Computed values

Crystal & Space group & Case & Method & Remark & Result \\
\hline
Ga4Al4Te3Se5 & P3m1 & As substituting for Te (site 1 of 3), 1 in 9 & MACE-MPA-0+D3(BJ) (machine-learned potential) & - & energy of substitution 0.82 eV \\
ordered K$_{0.8}$Na$_{0.2}$At & #166 & neutral antisite At on the K sublattice (site 2 of 2), 30-atom supercell, elemental reference states & PBEsol & - & formation energy E$_{f}$ 3.78 eV \\
Ti2Nb4Co7 & R3m & - & r2SCAN & - & mean density of states in a window of roughly ±0.4 eV centred on E$_{F}$ 1.065 states/eV per atom; spin polarisation of the electronic states near the Fermi level -4.99 %; largest local magnetic moment (spin contribution) 1.819 Bohr magnetons \\
InAu$_{2}$Ca (10$\bar{1}$0) & #194 & 8.1 Å thick layer & HSE06 & doubtful & mean density of states in a window of roughly ±0.2 eV centred on E$_{F}$ 0.448 states/eV per atom \\
Ni$_{5}$Pt$_{2}$Fe$_{2}$ (001) & #12 & 12.5 Å thick layer & PBEsol & - & vacuum work function 5.23 eV \\
In7GaAs4Sb4 & Pm & Se substituting for As (site 4 of 4), 1 in 8 & r2SCAN & - & a 7.711 Å; length of lattice vector b 4.487 Å; lattice constant c 14.72 Å; doped-site bond distance d$_{avg}$, averaged over the 4 nearest neighbours 2.778 Å; relative variation of the volume per atom 0.964 % \\
corundum-type dititanium trioxide (11$\bar{2}$0) & - & 7.6 Å thick layer & r2SCAN+D3(BJ) & - & electron affinity χ 3.74 eV \\
CaSrSSe & #160 & - & B3PW91 & - & calculated widest band gap in the vicinity of the Fermi level 3.521 eV; calculated energy gap between occupied and unoccupied states 3.521 eV \\
NbMnCoGa & - & (110) film, about 10 Å thick, with Rh for the outermost Co & PBEsol & - & vacuum work function 4.58 eV \\
BiGaZr$_{6}$ & #200 & Y atom occupying a Zr lattice site, 1-in-24 replacement & r2SCAN & - & energy of substitution 0.28 eV \\
ordered GaP$_{0.4}$As$_{0.6}$ & #44 & - & r2SCAN & - & density 4.860 g cm⁻³; average distance from each atom to its closest neighbor 2.394 Å; a 3.946 Å; length of lattice vector b 19.74 Å; lattice constant c 5.575 Å; Ga–neighbour distance averaged over the 4 closest atoms 2.416 Å \\
Ca$_{6}$Si$_{2}$O & #14 & Sr atom occupying a Ca lattice site (site 1 of 3), 1-in-24 replacement & HSE06 & - & energy of substitution 0.28 eV \\
Ti$_{8}$C$_{3}$N$_{2}$ (110) & #12 & 15.4 Å thick layer & LDA & - & vacuum work function 3.20 eV \\
Ge3Si2 & I-4m2 & neutral Ge vacancy (site 3 of 4), 30-atom cell, Ge-rich & r2SCAN & - & formation energy E$_{f}$ 3.28 eV \\
W$_{2}$VSi$_{6}$ (001) & #21 & 12.9 Å thick layer & r2SCAN & - & specific surface energy 2.23 J/m² \\
CrTe2I & C2/m & - & HSE06+D3(BJ) & - & calculated widest band gap in the vicinity of the Fermi level 0.558 eV; calculated energy gap between occupied and unoccupied states 0.558 eV; largest local magnetic moment (spin contribution) 3.391 Bohr magnetons \\
Au$_{4}$Ti$_{3}$ & #139 & - & r2SCAN & - & mean density of states in a window of roughly ±0.2 eV centred on E$_{F}$ 0.516 states/eV per atom; spin polarisation of the electronic states near the Fermi level 9.16 %; largest local magnetic moment (spin contribution) 0.544 Bohr magnetons \\
Ga$_{5}$InTe$_{3}$Se$_{3}$ & #8 & - & MS-PBEl & doubtful: it includes the strain energy of another functional's geometry & ΔH$_{f}$ -0.42 eV/atom \\
MoW$_{2}$ (010) & #63 & 13.3 Å thick layer & PBEsol & - & mean density of states in a window of roughly ±0.2 eV centred on E$_{F}$ 0.676 states/eV per atom \\
Zn$_{4}$HgSeTe$_{4}$ (010) & #8 & 4.3 Å thick layer & HSE06 & - & average distance from each atom to its closest neighbor 2.531 Å; distance between the top and bottom atomic planes of the slab 3.124 Å; minimum distance between any two atoms 2.386 Å \\
MgCa$_{2}$O$_{3}$ & #164 & Ga atom occupying a Mg lattice site, 1-in-4 replacement & DD-RSH-CAM & - & calculated widest band gap in the vicinity of the Fermi level 3.587 eV; calculated energy gap between occupied and unoccupied states 1.855 eV; total spin magnetic moment of the cell 0.999 Bohr magnetons; largest local magnetic moment (spin contribution) 0.417 Bohr magnetons \\
Bi$_{2}$MgSr$_{2}$ (100) & #36 & 7.3 Å thick layer & HSE06 & - & average distance from each atom to its closest neighbor 3.065 Å; distance between the top and bottom atomic planes of the slab 5.418 Å; minimum distance between any two atoms 2.861 Å \\
Pt$_{2}$Co$_{3}$Rh (10$\bar{1}$0) & #164 & 4.6 Å thick layer & PBEsol & - & mean density of states in a window of roughly ±0.2 eV centred on E$_{F}$ 1.276 states/eV per atom; spin polarisation of the electronic states near the Fermi level -57.55 %; largest local magnetic moment (spin contribution) 2.060 Bohr magnetons \\
Y3GaSi3 & Imm2 & neutral Si vacancy (7-fold site), 35-atom cell & r2SCAN & - & mean density of states in a window of roughly ±0.4 eV centred on E$_{F}$ 0.511 states/eV per atom \\